Computed values

r²SCAN with HSE06 band edges gives Dy_{i} in RbDyO2 (#166) (remark: further charges may be stable) a no-phonon line energy for hole trapping by the defect in charge state +1 of 3.27 eV, a Franck–Condon shift for hole capture at charge +1 of 0.52 eV, a ⟨ħω⟩ (h⁺ capture, initial q = +1) of 61 meV, a lower bound to the Huang-Rhys S factor for hole capture at a centre in charge state +1 of 8.4, a classical barrier ΔE_b for non-radiative hole capture in the +1 charge state of 3.69 eV and a photoluminescence peak energy for radiative recombination of a valence-band hole with the defect in charge state +1 of 2.76 eV. r²SCAN+rVV10 predicts that ScTeSe (#63) has a nearest-neighbour bond length d(Sc–Se) of 2.71 angstrom and a Te–Te nearest-neighbor distance of 2.90 angstrom.